Simulation summary

Crystal; Space group; Method; Remark; Highest zone-center phonon frequency [cm⁻¹]
BeMgSe2; P-4m2; DFT (LDA); without LO-TO splitting; 517
GaLiSTe; #24; DFT-PBEsol; without LO-TO splitting; 349